1. Ga2SeS, neutral S vacancy in a sheet, 36-atom cell, from the pure elements: PET-OMat-S (machine-learned potential) ΔEf 2.82 eV
2. ferroelectric lithium tantalate: HSE06@PBE calculated largest energy gap near the Fermi level 5.675 eV, calculated energy gap between occupied and unoccupied states 5.675 eV; vs measured: band gap = 4.6 eV
3. chalcopyrite silver aluminum sulfide(110) surface, 8.0 Å film: GGA-PBEsol surface formation energy 0.52 J m-2
4. W2V, (001) slab, about 13 Å thick ({110} on the underlying cubic axes): LDA work function φ 5.05 eV
5. Li2SnN2 in P-3m1, (11-20) surface, 4.9 Å film: r²SCAN surface formation energy 1.67 J m-2
6. orthorhombic ZnCl2 (zinc chloride) in Pna21, No. 33, (100)-oriented surface, 12.8 Å film: LDA IP 7.32 eV
7. monoclinic PtNiCo4Fe6 in C2/m, No. 12: GGA-PBE calculated Eg 0.00 eV
8. orthorhombic ZrO2 (zirconia) in Ccce, No. 68, N on the O site (NO), under -3.6% of biaxial strain in the (110) plane, 6.25% N: GGA-PBE unit-cell parameter a 4.939 Å, b 5.226 Å, c 5.090 Å, mean distance between the dopant and its 10 nearest neighbours 2.428 Å, volumetric strain based on volume per atom 0.561 %
9. rhombohedral YAlO3 (yttrium orthoaluminate) in R32, No. 155, Ti on the Y site (TiY), 25% Ti: r²SCAN unit-cell parameter a 5.254 Å, c 13.59 Å, mean distance between the dopant and its 6 nearest neighbours 2.090 Å, volumetric strain based on volume per atom -4.643 %
10. monoclinic NiRuSi2(100) surface in P21, No. 4, 4.6 Å film: optB88-vdW work function φ 4.50 eV
11. Nb (niobium), (001)-oriented surface, 21.5 Å film: GGA-PBE mean distance to the closest neighbouring atom 2.821 Å, film thickness measured between the outermost atomic centers 19.46 Å, shortest nearest-neighbor distance 2.750 Å
12. cubic barium stannate in Pm-3m, No. 221, neutral missing Sn atom (VSn), 40-atom cell: GGA-PBE average displacement of first-nearest-neighbor atoms away from the defect site 0.116 Å, displacement d_max of the most displaced host atom 0.133 Å
13. MgO (magnesium oxide), Bi on the Mg site (BiMg), 12.5% Bi: rSCAN calculated largest energy gap near the Fermi level 3.248 eV, calculated energy gap between occupied and unoccupied states 0.000 eV; vs measured: undoped MgO (Fm-3m): band gap = 7.8 eV (direct)
14. ordered Sn0.25Si0.75SSe, 2D slab: GGA-PBE average two-dimensional elastic modulus E2D 82.22 N/m
15. orthorhombic ordered Sc0.25Al0.75N in Pmm2, No. 25, Sn on the Al site (SnAl) (site 2 of 2), 1 in 12: r²SCAN (remark: doubtful: it includes the strain energy of another functional's geometry) energy of substitution 4.96 eV
16. Sc3Zr3FeTe2 in Amm2: r²SCAN electronic DOS in a window of about ±0.4 eV centered on the Fermi energy 0.940 states/eV per atom